Computed values

Calculations on wurtzite GaN alloyed with Li and Nb at 12.5% and 12.5% of the cation sites, respectively (fully relaxed, single Ga36Li6Nb6N48 SQS) with HSE06 (remark: not checked against measurements) yield a low-frequency dielectric constant for E ⊥ c, clamped cell of 11.70 and an ε∥(0) for E ∥ c at fixed strain of 24.49.

With r²SCAN, we obtain for wurtzite Al0.75Sc0.25N with Be on 18.8% of the cation sites and compensating vacancies on 6.25% of the N sites (stress-free, one quasi-random Al27Sc12Be9N45 cell) a low-frequency dielectric constant for E ⊥ c, clamped cell of 9.35 and an ε∥(0) for E ∥ c at fixed strain of 14.26.

Calculations on wurtzite-type Al0.67Sc0.33N substituted with beryllium on 12.5% of the cation sites and compensating nitrogen vacancies on 4.17% of the nitrogen sites (fully relaxed, single Al26Sc16Be6N46 SQS) with GGA-PBEsol yield a low-frequency dielectric constant for E ⊥ c, clamped cell of 10.41 and an ε∥(0) for E ∥ c at fixed strain of 16.61.

With r2SCAN+rVV10, we obtain for Hf-doped wurtzite Zn0.67Mg0.33O with Hf on 2.08% of cation sites and charge-compensating vacancies on 2.08% of cation sites (fully relaxed, single Zn30Mg16HfO48 SQS) (remark: not checked against measurements) a low-frequency dielectric constant for E ⊥ c, clamped cell of 7.33 and an ε∥(0) for E ∥ c at fixed strain of 9.83.

Calculations on wurtzite GaN alloyed with Mg and Ta at 4.17% and 2.08% of the cation sites, respectively (fully relaxed, single Ga45Mg2TaN48 SQS) with r²SCAN (remark: not checked against measurements) yield a low-frequency dielectric constant for E ⊥ c, clamped cell of 9.79 and an ε∥(0) for E ∥ c at fixed strain of 10.98.

Calculations on w-Ga0.75Sc0.25N:Y with Y at 4.17% of cation sites (fully relaxed, single Ga34Sc12Y2N48 SQS) with r²SCAN (remark: not checked against measurements) yield a low-frequency dielectric constant for E ⊥ c, clamped cell of 10.74 and an ε∥(0) for E ∥ c at fixed strain of 13.15.

With GGA-PBEsol, we obtain for wurtzite AlN with La on 16.7% of the cation sites ((0001) film at +1% biaxial strain, one quasi-random Al40La8N48 cell) (remark: not checked against measurements) a low-frequency dielectric constant for E ⊥ c, clamped cell of 12.07 and an ε∥(0) for E ∥ c at fixed strain of 14.19.

Calculations on wurtzite Al0.75Sc0.25N with O on 6.25% of the anion sites and compensating vacancies on 2.08% of the cation sites ((0001) film at -2% biaxial strain, one quasi-random Al35Sc12N45O3 cell) with LDA (remark: not checked against measurements) yield a low-frequency dielectric constant for E ⊥ c, clamped cell of 9.01 and an ε∥(0) for E ∥ c at fixed strain of 11.28.

With r2SCAN+rVV10, we obtain for wurtzite GaN alloyed with Mg and Ta at 8.33% and 4.17% of the cation sites, respectively (fully relaxed, single Ga42Mg4Ta2N48 SQS) (remark: not checked against measurements) a low-frequency dielectric constant for E ⊥ c, clamped cell of 9.80 and an ε∥(0) for E ∥ c at fixed strain of 10.94.

Calculations on wurtzite GaN with Mg on 16.7% of the cation sites and Hf on 16.7% of the cation sites (stress-free, one quasi-random Ga32Mg8Hf8N48 cell) with r2SCAN+rVV10 (remark: not checked against measurements) yield a low-frequency dielectric constant for E ⊥ c, clamped cell of 10.16 and an ε∥(0) for E ∥ c at fixed strain of 12.33.

Calculations on wurtzite AlN with Sc on 8.33% of the cation sites ((0001) film at 0% biaxial strain, one quasi-random Al44Sc4N48 cell) with LDA (remark: not checked against measurements) yield a low-frequency dielectric constant for E ⊥ c, clamped cell of 8.50 and an ε∥(0) for E ∥ c at fixed strain of 10.41.

With HSE06, we obtain for wurtzite GaN alloyed with Sr and Ge at 25% and 25% of the cation sites, respectively (fully relaxed, single Ga24Sr12Ge12N48 SQS) (remark: not checked against measurements) a low-frequency dielectric constant for E ⊥ c, clamped cell of 12.30 and an ε∥(0) for E ∥ c at fixed strain of 13.40.